First-principles data

crystal & space group & theory & result \\
\hline
thallium beryllium bromide (TlBeBr3) & C2/m, no. 12 & r²SCAN shifted to the HSE06 gap + SOC & onset of direct absorption at 1 per μm 4.33 eV; computed onset above band gap 0.30 eV; onset of direct absorption at 10 per μm 4.67 eV; direct absorption at 589 nm 0.00 per μm; efficiency of an ideal solar cell 0.5 μm thick by direct absorption 0.0 % \\
RaPb2O2Te & P21/m, no. 11 & r²SCAN+rVV10 & energy above hull 0.0 meV/atom; cohesive energy 4.25 eV/atom; density 8.11 g/cm³; formation energy with spin-orbit coupling -1.510 eV/atom \\
strontium silver gallium fluoride (Sr2AgGaF8) & C2/m, no. 12 & r2SCAN meta-GGA & mean Bader charge (Ag) 0.73 e; mean Bader charge (Sr) 1.74 e; mean Bader charge (Ga) 2.19 e; mean Bader charge (F) -0.80 e \\
silver niobium chloride (Ag6NbCl12) & R-3, no. 148 & r²SCAN+rVV10 & nearest neighbours (Nb–Cl) 2.37 Å; nearest neighbours (Ag–Cl) 2.52 Å \\
sodium palladium hydride (Na2PdH4) & I4/mmm, no. 139 & r2SCAN meta-GGA & mean Bader basin volume (Na) 9.5 Å³; mean Bader basin volume (Pd) 27.0 Å³; mean Bader basin volume (H) 11.1 Å³ \\
intermetallic SrAuSn & C2/m, no. 12 & r2SCAN meta-GGA & reflectance (450 nm) 51 %; reflectance (550 nm) 54 %; reflectance (633 nm) 51 %; reflectance (650 nm) 51 % \\
CaMgTi2O6 & C2/c & r²SCAN shifted to the HSE06 gap & refractive index at long wavelengths 1.87; electronic permittivity 3.48; refractive index at 589 nm 1.90; birefringence at long wavelengths 0.044; birefringence at 589 nm 0.046; Abbe number 33 \\
barium tungsten sulfide (Ba2WS5) & I4mm, no. 107 & r²SCAN+rVV10 & gap slope with pressure -1.0 meV/GPa; computed gap slope with log volume 0.04 eV; computed least direct gap slope with log volume -0.48 eV; hydrostatic bulk modulus 40.2 GPa \\
intermetallic Sr2Ag6Al3 & R-3c, no. 167 & r2SCAN meta-GGA & wavelength (dip in reflectance) 450 nm; reflectance (dip in reflectance) 51 % \\
barium yttrium silver fluoride (BaYAgF6) & P-31c, no. 163 & r²SCAN + SOC & r2SCAN gap with the coupling 3.57 eV \\
Zr6CuSb2 & P-62m & r2SCAN meta-GGA & shear modulus 66.7 GPa; Young's modulus 169 GPa; Poisson ratio 0.26; density 7.28 g/cm³; hydrostatic bulk modulus 118 GPa; universal anisotropy index 0.14 \\
BaSrGe3 & Cmmm & r2SCAN meta-GGA & mean interband ε2 from 800 to 2500 nm 11 \\
BaCu2V2O8 & I-42d & r²SCAN shifted to the HSE06 gap & refractive index at 589 nm (across c) 2.12; refractive index at 589 nm (along c) 2.13 \\
AlCm3S6 & Cmc21, no. 36 & r2SCAN meta-GGA & electron effective mass 2.10 electron masses \\
BaMgB2O5 & C2, no. 5 & r²SCAN + SOC & r2SCAN gap with the coupling 5.02 eV \\
sodium chromium uranium oxide (NaCrU2O8) & Cmmm, no. 65 & r²SCAN+U & sizes of spin moments (with spin-orbit coupling, Cr) 2.45 μB; net spin moment (with spin-orbit coupling) 3.00 μB per formula unit \\
intermetallic Sr2NiIrIn4 & Amm2, no. 38 & r2SCAN meta-GGA & interband ε2 (3 eV) 12; interband ε2 (5 eV) 5.5 \\
Ba3Ag2Au4 & C2/m & r2SCAN meta-GGA & formation energy -0.66 eV per atom \\
HfZrTiNi2Pd2As4 & Pm, no. 6 & r2SCAN meta-GGA & plasma frequency 1.18 eV; rms Fermi velocity 2.56 ×10⁵ m/s; resistivity times mean free path 97.4 ×10⁻¹⁶ Ω m²; lowest plasma frequency 1.05 eV; highest plasma frequency 1.36 eV; resistivity times mean free path along best axis 75.6 ×10⁻¹⁶ Ω m² \\
potassium lithium osmium bromide (KLiOsBr6) & P-31c, no. 163 & r²SCAN+rVV10 & mean spins with what they induce (Os) 2 μB \\
intermetallic HfCu4Zn4 & I4/mmm, no. 139 & r2SCAN meta-GGA & interband ε2 (3 eV) 12; interband ε2 (5 eV) 8.3 \\
C8H7FO2 & P21/c, no. 14 & r²SCAN+rVV10 shifted to the HSE06 gap & refractive index at 589 nm (along a) 1.58; refractive index at 589 nm (perpendicular to the ab plane) 1.91; refractive index at 589 nm (along b) 1.96 \\
barium bismuth niobate (BaBi2Nb2O9) & Cmc21, no. 36 & r²SCAN + SOC & valence spin splitting 0.00 meV; conduction spin splitting 0.00 meV; conduction spin splitting coefficient α 0.14 eV Å \\
intermetallic TiNi2Pd & P4/mmm, no. 123 & r2SCAN meta-GGA & formation energy -0.47 eV per atom \\
cesium silver indium chloride double perovskite & - & r²SCAN+rVV10 & mean Bader charge (Cs) 0.88 e; mean Bader charge (Ag) 0.67 e; mean Bader charge (In) 1.72 e; mean Bader charge (Cl) -0.69 e \\
potassium protactinium niobium oxide (K4Pa3NbO12) & Im-3m, no. 229 & r2SCAN meta-GGA & mean Bader basin volume (K) 18.1 Å³; mean Bader basin volume (Pa) 15.5 Å³; mean Bader basin volume (Nb) 9.3 Å³; mean Bader basin volume (O) 15.3 Å³ \\
barium magnesium neptunium sulfide (Ba2MgNpS5) & Cmc21, no. 36 & r²SCAN+rVV10 & energy above hull 18 meV/atom; cohesive energy 5.06 eV/atom; density 4.87 g/cm³; formation energy with spin-orbit coupling -2.103 eV/atom \\
intermetallic Sc8RhGa2 & C2/m, no. 12 & r2SCAN meta-GGA & states at the Fermi level 0.51 per eV per atom \\
Ti4Ru5Ga & P4/mmm & r2SCAN meta-GGA & plasma frequency 4.09 eV; rms Fermi velocity 6.66 ×10⁵ m/s; resistivity times mean free path 20.8 ×10⁻¹⁶ Ω m²; lowest plasma frequency 2.92 eV; highest plasma frequency 4.57 eV; resistivity times mean free path along best axis 17.3 ×10⁻¹⁶ Ω m² \\
intermetallic SrRhAl2 & Cmcm, no. 63 & r2SCAN meta-GGA & mean Bader basin volume (Sr) 20.6 Å³; mean Bader basin volume (Rh) 36.6 Å³; mean Bader basin volume (Al) 15.6 Å³ \\
zirconium titanium antimonide (ZrTiSb) & P4/nmm, no. 129 & r2SCAN meta-GGA & quadrupole coupling size (Ti) 8.50 MHz; highest NQR line (Ti) 1.82 MHz; field gradient Vzz (Sb) 0.39 ×10²¹ V/m²; field gradient's asymmetry (Sb) 0.61; quadrupole coupling size (Sb) 5.10 MHz; highest NQR line (Sb) 1.44 MHz \\
intermetallic Pd2InAl & P21, no. 4 & r2SCAN meta-GGA & electrons per atom (filled shells, Al 3p) 2.1; band centre from the Fermi level (filled shells, Al 3p) -3.66 eV \\